Simulation summary

the reaction AlH2Cl* → AlH2* + Cl* on Ru(0001) by harmonic transition-state theory on rev-vdW-DF2 (remark: this method missed its lab check on barriers; the saddle is mainly another motion than the bond's breaking) -> log10 of the forward rate constant in s⁻¹ (200 °C) 4.8, log10 of the forward rate constant in s⁻¹ (300 °C) 6.1, log10 of the forward rate constant in s⁻¹ (400 °C) 7.0, log10 of the backward rate constant in s⁻¹ (300 °C, per site at unit coverages) 8.9, log10 of the reaction probability per collision from the gas (300 °C) 0.0